Relaxed structures from a DFT study of the reaction O-Ti(OtBu)3* + H2O → O-Ti(OH)(OtBu)2* + tBuOH (co-reactant's ligand exchange; following O-H* + Ti(OtBu)4 → O-Ti(OtBu)3* + tBuOH; the grafted Ti is bonded to one O and one OH of the surface) on hydroxylated anatase TiO2(001), with 4.7 terminal OH per nm²

They can include metastable forms and reference structures, such as a clean host or a free molecule. Learned potentials proposed many of the starting structures, and made any amorphous part.

A slab (C8H30O81Ti37), relaxed in r2SCAN+rVV10 with the first 63 atoms held:
156
Lattice="11.3252 0 0 0 11.3252 0 0 0 30" pbc="T T F"
H 8.209 0.358 6
H 1.219 0.565 6.51
H 5.074 3.08 6.616
O 7.602 0.597 6.709
H 11.316 2.146 6.725
O 0.296 0.587 6.818
O 3.492 0.589 6.821
H 3.692 1.567 6.768
H 7.426 2.144 6.76
O 11.254 3.138 6.787
O 4.137 3.077 6.883
O 7.269 3.125 6.881
O 0.017 5.879 7.621
O 3.733 5.895 7.627
O 7.56 5.909 7.598
O 11.28 9.149 7.622
O 3.805 9.166 7.598
O 7.571 9.197 7.658
Ti 11.31 4.165 8.206
Ti 3.755 10.856 8.22
Ti 7.536 10.867 8.233
Ti 3.772 4.221 8.28
Ti 7.527 4.213 8.252
Ti 11.322 10.812 8.269
Ti -0.001 7.499 8.414
Ti 3.772 7.538 8.405
Ti 7.549 7.511 8.417
O 5.666 11.151 8.643
O 1.909 3.917 8.657
O 9.411 4.004 8.693
O 9.453 11.131 8.65
O 5.644 4.198 8.778
O 5.663 7.532 8.775
O 9.434 7.519 8.785
O 1.884 7.566 8.78
O 1.871 10.9 8.752
O 3.765 3.738 10.233
O 7.541 3.722 10.218
O 11.323 3.737 10.187
O 7.551 11.246 10.197
O 11.315 11.25 10.237
O 3.781 11.277 10.204
O 3.774 7.502 10.328
O 7.546 7.479 10.333
O 11.324 7.494 10.337
Ti 1.874 3.714 10.639
Ti 9.431 3.734 10.633
Ti 5.655 11.305 10.639
Ti 9.438 11.298 10.65
Ti 5.659 3.75 10.664
Ti 1.887 7.501 10.727
Ti 5.658 7.518 10.728
Ti 9.437 7.509 10.728
Ti 1.89 11.271 10.658
O 1.876 1.839 11.058
O 5.665 1.846 11.059
O 9.434 1.844 11.06
O 1.883 5.615 11.093
O 5.657 5.631 11.125
O 9.435 5.617 11.103
O 1.894 9.389 11.119
O 5.66 9.404 11.093
O 9.427 9.398 11.096
O 5.645 11.285 12.598
O 9.458 11.298 12.648
O 1.86 3.727 12.689
O 5.659 3.717 12.696
O 9.441 3.725 12.678
O 1.896 7.508 12.67
O 5.66 7.52 12.699
O 9.395 7.513 12.672
O 1.891 11.292 12.665
Ti 1.89 9.42 13.039
Ti 5.657 9.408 13.03
Ti 9.435 9.419 13.026
Ti 5.656 1.817 13.086
Ti 1.866 1.862 13.126
Ti 9.491 1.869 13.118
Ti 1.854 5.628 13.108
Ti 5.65 5.58 13.109
Ti 9.413 5.606 13.092
O 0 9.359 13.407
O 3.778 9.414 13.436
O 7.546 9.452 13.424
O 3.774 1.839 13.546
O 7.576 1.815 13.524
O 3.76 5.628 13.528
O 7.517 5.624 13.542
O 11.291 5.643 13.544
O 0.008 1.808 13.56
O 5.682 1.346 14.957
O 9.397 5.886 15.02
O 1.871 5.984 15.026
O 1.892 9.333 14.982
O 9.435 9.326 14.971
O 5.664 9.443 14.987
O 1.91 1.712 15.124
O 9.443 1.755 15.143
O 5.63 5.764 15.105
Ti 0.003 9.3 15.316
Ti 7.554 9.411 15.338
Ti 7.567 1.392 15.45
Ti 3.777 9.381 15.356
Ti 3.807 1.357 15.508
Ti 11.233 5.909 15.542
Ti 3.735 6.069 15.47
Ti 7.5 6.074 15.516
H 1.392 3.79 15.628
Ti 0.014 1.429 15.662
O 0.502 4.024 15.921
O 11.32 10.999 15.995
O 0.018 7.643 16.084
O 3.811 7.734 16.147
O 7.504 7.76 16.117
O 7.639 11.05 16.131
O 3.717 11.004 16.164
O 7.125 2.578 16.8
O 3.557 4.862 16.833
O 4.186 2.413 16.902
H 4.009 3.401 16.902
H 6.167 2.542 17.01
H 7.531 4.098 16.983
O 7.705 5.083 17.005
O 10.437 5.343 17.331
O 0.043 1.997 17.352
H 2.766 4.766 17.424
H 9.459 5.387 17.417
Ti 0.016 3.738 17.982
H 8.605 1.526 18.481
O 1.615 4.364 18.617
H 2.909 6.703 18.622
H 7.625 3.732 19.222
H 4.229 4.62 19.187
H 1.264 6.902 19.254
H 9.959 0.811 19.371
O 10.26 3.439 19.351
C 9.034 1.38 19.471
C 2.258 6.508 19.476
C 2.18 5.018 19.788
C 3.56 4.414 20.022
H 8.325 0.805 20.07
C 9.302 2.722 20.139
H 3.48 3.333 20.148
C 8.041 3.573 20.215
H 2.662 7.047 20.335
H 8.264 4.545 20.658
H 7.289 3.073 20.83
H 0.286 5.176 20.822
H 3.998 4.84 20.926
C 1.283 4.769 20.988
H 1.193 3.7 21.182
H 10.825 1.94 21.46
C 9.904 2.523 21.525
H 1.714 5.246 21.869
H 10.125 3.482 21.995
H 9.198 1.981 22.157

A slab (C8H30O81Ti37), relaxed in r2SCAN+rVV10 with the first 63 atoms held:
156
Lattice="11.3252 0 0 0 11.3252 0 0 0 30" pbc="T T F"
H 8.209 0.358 6
H 1.219 0.565 6.51
H 5.074 3.08 6.616
O 7.602 0.597 6.709
H 11.316 2.146 6.725
O 0.296 0.587 6.818
O 3.492 0.589 6.821
H 3.692 1.567 6.768
H 7.426 2.144 6.76
O 11.254 3.138 6.787
O 4.137 3.077 6.883
O 7.269 3.125 6.881
O 0.017 5.879 7.621
O 3.733 5.895 7.627
O 7.56 5.909 7.598
O 11.28 9.149 7.622
O 3.805 9.166 7.598
O 7.571 9.197 7.658
Ti 11.31 4.165 8.206
Ti 3.755 10.856 8.22
Ti 7.536 10.867 8.233
Ti 3.772 4.221 8.28
Ti 7.527 4.213 8.252
Ti 11.322 10.812 8.269
Ti -0.001 7.499 8.414
Ti 3.772 7.538 8.405
Ti 7.549 7.511 8.417
O 5.666 11.151 8.643
O 1.909 3.917 8.657
O 9.411 4.004 8.693
O 9.453 11.131 8.65
O 5.644 4.198 8.778
O 5.663 7.532 8.775
O 9.434 7.519 8.785
O 1.884 7.566 8.78
O 1.871 10.9 8.752
O 3.765 3.738 10.233
O 7.541 3.722 10.218
O 11.323 3.737 10.187
O 7.551 11.246 10.197
O 11.315 11.25 10.237
O 3.781 11.277 10.204
O 3.774 7.502 10.328
O 7.546 7.479 10.333
O 11.324 7.494 10.337
Ti 1.874 3.714 10.639
Ti 9.431 3.734 10.633
Ti 5.655 11.305 10.639
Ti 9.438 11.298 10.65
Ti 5.659 3.75 10.664
Ti 1.887 7.501 10.727
Ti 5.658 7.518 10.728
Ti 9.437 7.509 10.728
Ti 1.89 11.271 10.658
O 1.876 1.839 11.058
O 5.665 1.846 11.059
O 9.434 1.844 11.06
O 1.883 5.615 11.093
O 5.657 5.631 11.125
O 9.435 5.617 11.103
O 1.894 9.389 11.119
O 5.66 9.404 11.093
O 9.427 9.398 11.096
O 5.644 11.285 12.597
O 9.457 11.298 12.646
O 1.862 3.726 12.688
O 5.659 3.718 12.697
O 9.439 3.725 12.677
O 1.901 7.508 12.669
O 5.659 7.52 12.698
O 9.4 7.511 12.674
O 1.887 11.293 12.664
Ti 1.894 9.421 13.037
Ti 5.659 9.408 13.029
Ti 9.436 9.419 13.025
Ti 5.65 1.818 13.083
Ti 1.855 1.864 13.125
Ti 9.478 1.869 13.114
Ti 1.866 5.63 13.108
Ti 5.655 5.582 13.112
Ti 9.421 5.605 13.097
O 0.001 9.356 13.405
O 3.779 9.418 13.436
O 7.546 9.448 13.423
O 3.768 1.836 13.546
O 7.57 1.813 13.519
O 3.764 5.62 13.535
O 7.523 5.623 13.545
O 11.3 5.633 13.547
O 0.003 1.81 13.56
O 5.678 1.349 14.956
O 9.408 5.877 15.025
O 1.878 6.011 15.021
O 1.892 9.339 14.982
O 9.436 9.337 14.969
O 5.666 9.452 14.986
O 1.901 1.713 15.128
O 9.435 1.751 15.131
O 5.635 5.782 15.104
Ti 0.003 9.301 15.312
Ti 7.553 9.414 15.338
Ti 7.561 1.393 15.45
Ti 3.776 9.392 15.358
Ti 3.801 1.363 15.499
Ti 11.253 5.91 15.543
Ti 3.741 6.084 15.482
Ti 7.51 6.077 15.518
Ti 0.003 1.427 15.653
H 1.449 3.802 15.669
O 0.56 4.044 15.958
O 11.322 11.003 15.993
O 0.013 7.647 16.078
O 7.514 7.765 16.119
O 7.637 11.053 16.133
O 3.817 7.751 16.151
O 3.714 11.014 16.168
O 7.121 2.58 16.801
O 3.56 4.891 16.846
O 4.173 2.434 16.887
H 3.997 3.424 16.874
H 6.161 2.552 17
H 7.53 4.101 16.978
O 7.702 5.086 17.003
O 11.284 2.002 17.345
O 10.481 5.345 17.345
H 2.819 4.787 17.497
H 9.514 5.429 17.466
Ti 0.046 3.724 17.99
H 8.565 1.657 18.577
O 1.718 4.162 18.628
H 4.358 3.712 19.126
H 7.717 3.966 19.194
O 10.325 3.48 19.403
H 9.833 0.89 19.544
H 2.749 1.877 19.476
H 3.918 5.392 19.498
C 8.951 1.529 19.587
C 3.817 4.354 19.821
C 2.351 3.946 19.923
H 8.182 1.036 20.186
C 2.242 2.462 20.246
C 9.297 2.879 20.2
C 8.099 3.819 20.203
H 1.198 2.152 20.288
H 8.379 4.791 20.611
H 1.73 5.873 20.665
H 7.3 3.4 20.817
H 4.279 4.258 20.805
C 1.637 4.821 20.943
H 0.58 4.567 20.992
H 2.705 2.248 21.211
H 10.716 2.062 21.623
C 9.839 2.709 21.615
H 2.077 4.685 21.933
H 10.108 3.673 22.047
H 9.073 2.253 22.245

A slab (C8H30O81Ti37), relaxed in r2SCAN+rVV10 with the first 63 atoms held:
156
Lattice="11.3252 0 0 0 11.3252 0 0 0 30" pbc="T T F"
H 8.209 0.358 6
H 1.219 0.565 6.51
H 5.074 3.08 6.616
O 7.602 0.597 6.709
H 11.316 2.146 6.725
O 0.296 0.587 6.818
O 3.492 0.589 6.821
H 3.692 1.567 6.768
H 7.426 2.144 6.76
O 11.254 3.138 6.788
O 4.137 3.077 6.883
O 7.269 3.125 6.881
O 0.017 5.879 7.621
O 3.733 5.895 7.627
O 7.56 5.909 7.598
O 11.28 9.149 7.622
O 3.805 9.166 7.598
O 7.571 9.197 7.658
Ti 11.31 4.165 8.206
Ti 3.755 10.856 8.22
Ti 7.536 10.867 8.233
Ti 3.772 4.221 8.28
Ti 7.527 4.213 8.252
Ti 11.322 10.812 8.269
Ti -0.001 7.499 8.414
Ti 3.772 7.538 8.405
Ti 7.549 7.511 8.417
O 9.453 11.131 8.65
O 5.666 11.151 8.643
O 1.91 3.917 8.657
O 9.411 4.004 8.693
O 5.644 4.198 8.778
O 5.663 7.532 8.775
O 9.434 7.519 8.785
O 1.884 7.566 8.78
O 1.871 10.9 8.752
O 3.765 3.738 10.233
O 7.541 3.722 10.218
O 11.323 3.737 10.187
O 7.551 11.246 10.197
O 11.315 11.25 10.237
O 3.781 11.277 10.204
O 3.774 7.502 10.328
O 7.546 7.479 10.333
O 11.324 7.494 10.337
Ti 1.874 3.714 10.639
Ti 9.431 3.734 10.633
Ti 5.655 11.305 10.639
Ti 9.438 11.298 10.65
Ti 5.659 3.75 10.664
Ti 1.887 7.501 10.727
Ti 5.658 7.518 10.728
Ti 9.437 7.51 10.728
Ti 1.89 11.271 10.658
O 1.876 1.839 11.058
O 5.665 1.846 11.06
O 9.434 1.844 11.06
O 1.883 5.615 11.093
O 5.657 5.632 11.125
O 9.435 5.617 11.103
O 1.894 9.389 11.119
O 5.66 9.404 11.093
O 9.427 9.398 11.096
O 5.648 11.285 12.598
O 9.459 11.297 12.646
O 1.865 3.726 12.687
O 5.66 3.718 12.696
O 9.441 3.725 12.677
O 1.903 7.508 12.669
O 5.66 7.52 12.698
O 9.403 7.511 12.674
O 1.888 11.294 12.663
Ti 1.896 9.421 13.037
Ti 5.661 9.409 13.028
Ti 9.438 9.418 13.026
Ti 5.656 1.819 13.084
Ti 1.861 1.864 13.126
Ti 9.483 1.869 13.114
Ti 1.865 5.63 13.109
Ti 5.653 5.582 13.114
Ti 9.421 5.605 13.097
O 0.004 9.358 13.405
O 3.781 9.42 13.435
O 7.548 9.447 13.422
O 3.77 1.836 13.545
O 7.572 1.814 13.519
O 3.765 5.621 13.536
O 7.523 5.624 13.545
O 11.301 5.634 13.547
O 0.006 1.811 13.559
O 5.681 1.353 14.958
O 9.408 5.875 15.025
O 1.88 6.007 15.022
O 1.895 9.339 14.982
O 9.438 9.333 14.968
O 5.667 9.453 14.986
O 1.903 1.712 15.127
O 9.437 1.749 15.129
O 5.636 5.774 15.105
Ti 0.005 9.299 15.313
Ti 7.555 9.411 15.337
Ti 7.563 1.39 15.45
Ti 3.779 9.393 15.357
Ti 3.802 1.364 15.501
Ti 11.251 5.908 15.544
Ti 3.74 6.082 15.484
Ti 7.51 6.074 15.517
Ti 0.003 1.424 15.651
H 1.447 3.808 15.672
O 0.556 4.046 15.958
O 11.323 10.999 15.994
O 0.017 7.645 16.078
O 3.819 7.75 16.148
O 7.513 7.763 16.116
O 7.639 11.05 16.132
O 3.717 11.015 16.169
O 7.135 2.574 16.807
O 4.172 2.439 16.885
H 3.994 3.428 16.876
O 3.556 4.894 16.855
H 6.177 2.551 17.01
H 7.542 4.1 16.98
O 7.706 5.085 17.004
O 11.281 2 17.341
O 10.476 5.349 17.345
H 2.814 4.794 17.504
H 9.507 5.429 17.463
Ti 0.03 3.723 17.989
H 8.678 1.504 18.592
O 1.698 4.154 18.635
H 4.335 3.676 19.114
H 7.652 3.742 19.135
H 2.712 1.837 19.405
O 10.299 3.465 19.392
H 3.902 5.344 19.542
H 9.976 0.85 19.602
C 9.053 1.431 19.613
C 3.799 4.297 19.831
C 2.332 3.893 19.923
C 8.04 3.673 20.15
H 8.31 0.904 20.215
H 1.168 2.095 20.237
C 2.215 2.4 20.197
C 9.299 2.818 20.192
H 8.251 4.681 20.51
H 1.743 5.799 20.74
H 7.269 3.23 20.784
H 4.263 4.167 20.81
H 0.561 4.505 20.998
C 1.623 4.739 20.971
H 2.683 2.15 21.152
C 9.828 2.727 21.62
H 10.755 2.155 21.659
H 10.01 3.722 22.028
H 2.049 4.55 21.958
H 9.09 2.228 22.25

A slab (C8H30O81Ti37), relaxed in r2SCAN+rVV10 with the first 63 atoms held:
156
Lattice="11.3252 0 0 0 11.3252 0 0 0 30" pbc="T T F"
H 8.209 0.358 6
H 1.219 0.565 6.51
H 5.074 3.08 6.616
O 7.602 0.597 6.709
H 11.316 2.146 6.725
O 0.296 0.587 6.818
O 3.492 0.589 6.821
H 3.692 1.567 6.768
H 7.426 2.144 6.76
O 11.254 3.138 6.787
O 4.137 3.077 6.883
O 7.269 3.125 6.881
O 0.017 5.879 7.621
O 3.733 5.895 7.627
O 7.56 5.909 7.598
O 11.28 9.149 7.622
O 3.805 9.166 7.598
O 7.571 9.197 7.658
Ti 11.31 4.165 8.206
Ti 3.755 10.856 8.22
Ti 7.536 10.867 8.233
Ti 3.772 4.221 8.28
Ti 7.527 4.213 8.252
Ti 11.322 10.812 8.269
Ti -0.001 7.499 8.414
Ti 3.772 7.538 8.405
Ti 7.549 7.511 8.417
O 5.666 11.151 8.643
O 1.909 3.917 8.657
O 9.411 4.004 8.693
O 9.453 11.131 8.65
O 5.644 4.198 8.778
O 5.663 7.532 8.775
O 9.434 7.519 8.785
O 1.884 7.566 8.78
O 1.871 10.9 8.752
O 3.765 3.738 10.233
O 7.541 3.722 10.218
O 11.323 3.737 10.187
O 7.551 11.246 10.197
O 11.315 11.25 10.237
O 3.781 11.277 10.204
O 3.774 7.502 10.328
O 7.546 7.479 10.333
O 11.324 7.494 10.337
Ti 1.874 3.714 10.639
Ti 9.431 3.734 10.633
Ti 5.655 11.305 10.639
Ti 9.438 11.298 10.65
Ti 5.659 3.75 10.664
Ti 1.887 7.501 10.727
Ti 5.658 7.518 10.728
Ti 9.437 7.509 10.728
Ti 1.89 11.271 10.658
O 1.876 1.839 11.058
O 5.665 1.846 11.059
O 9.434 1.844 11.06
O 1.883 5.615 11.093
O 5.657 5.631 11.125
O 9.435 5.617 11.103
O 1.894 9.389 11.119
O 5.66 9.404 11.093
O 9.427 9.398 11.096
O 1.896 11.282 12.642
O 5.656 11.3 12.632
O 9.424 11.291 12.623
O 1.872 3.723 12.672
O 5.666 3.736 12.695
O 9.432 3.724 12.681
O 1.883 7.494 12.695
O 5.652 7.531 12.671
O 9.437 7.507 12.696
Ti 1.887 9.403 13.034
Ti 5.658 9.426 13.024
Ti 9.429 9.409 13.023
Ti 1.881 1.846 13.086
Ti 9.436 1.847 13.095
Ti 5.663 1.865 13.1
Ti 1.869 5.591 13.134
Ti 5.653 5.625 13.112
Ti 9.449 5.583 13.123
O 3.774 9.396 13.429
O 7.543 9.415 13.422
O 11.321 9.406 13.41
O 3.772 1.837 13.518
O 7.545 1.837 13.542
O 11.322 1.826 13.504
O 7.553 5.634 13.542
O 3.766 5.601 13.564
O 11.313 5.614 13.577
O 9.451 1.549 15.032
O 1.882 1.564 15.027
O 5.669 6.05 15.01
O 1.884 9.41 14.983
O 5.658 9.408 14.983
O 9.433 9.465 14.972
O 5.645 1.652 15.062
O 1.884 5.812 15.102
O 9.411 5.763 15.124
Ti 3.772 9.39 15.345
Ti 7.545 9.428 15.341
Ti 11.32 9.385 15.322
Ti -0.001 1.36 15.485
Ti 3.774 1.398 15.486
Ti 7.552 1.423 15.519
Ti 3.778 6.077 15.526
Ti 7.55 6.104 15.49
Ti 11.321 6.024 15.606
O 7.6 7.785 16.129
O 11.293 7.758 16.099
O 0.026 11.02 16.144
O 3.769 11.056 16.129
O 3.743 7.779 16.162
O 7.516 11.054 16.154
O 7.627 2.466 16.938
O 4.04 5.009 16.921
O 7.188 4.998 16.928
O 0.033 2.35 16.981
O 3.674 2.48 16.954
H 7.54 3.46 16.993
H 3.88 4.021 16.986
O 0.007 5.186 17.127
H 6.238 4.992 17.15
H 3.11 2.168 17.704
H 9.292 10.681 17.826
H 0.047 4.69 17.971
H 2.488 10.351 18.259
H 4.53 0.456 18.558
Ti 0.335 2.063 18.739
H 10.412 9.69 18.782
C 9.472 10.244 18.808
H 8.003 1.244 18.924
O 2.076 1.528 18.943
H 8.665 9.542 19.028
C 2.272 10.484 19.32
O 0.124 3.765 19.443
O 10.563 0.932 19.514
H 1.198 10.372 19.474
C 4.237 0.693 19.581
C 2.734 0.536 19.773
H 4.553 1.713 19.81
C 9.514 0.013 19.865
C 8.211 0.798 19.898
H 2.786 9.701 19.881
H 10.734 4.026 20.028
H 7.385 0.133 20.158
H 4.76 0.01 20.253
H 8.264 1.59 20.647
C 2.346 0.811 21.221
H 10.802 10.229 21.206
C 9.855 10.771 21.237
H 1.265 0.729 21.349
H 2.661 1.814 21.513
H 9.075 10.078 21.555
H 2.823 0.089 21.886
H 9.931 0.246 21.975
